When AgPd3Al3 (space group Imm2) is calculated with GGA-PBEsol, the bulk elastic modulus is 138 GPa.